Calculated properties

Formula, Symmetry, Method, Result
GaZn2PtBa, #44, DFT-r2SCAN, unscreened plasma energy of free electrons 4.75 eV; least unscreened plasma energy over polarisations 3.38 eV; lowest plasmon 11.25 eV; plasmonic quality −ε1/ε2 at 633 nm 0.68; sunlight absorbed by an opaque piece 32 %; daylight through a 10 nm film 29 %
Y2SnSi, P21/m, DFT-r2SCAN, unscreened plasma energy of free electrons 3.49 eV; least unscreened plasma energy over polarisations 1.64 eV; lowest plasmon 14.26 eV; sunlight absorbed by an opaque piece 52 %; daylight through a 10 nm film 30 %; width of hyperbolic range 0.26 eV
CaBa2, #166, DFT-r2SCAN, unscreened plasma energy of free electrons 1.33 eV; least unscreened plasma energy over polarisations 1.11 eV; lowest plasmon 7.03 eV; plasmonic quality −ε1/ε2 at 633 nm 0.67; sunlight absorbed by an opaque piece 42 %; daylight through a 10 nm film 47 %
Zn3Cu2Hf3, #189, DFT-r2SCAN, unscreened plasma energy of free electrons 3.68 eV; least unscreened plasma energy over polarisations 2.50 eV; lowest plasmon 15.15 eV; plasmonic quality −ε1/ε2 at 633 nm 0.26; sunlight absorbed by an opaque piece 41 %; daylight through a 10 nm film 24 %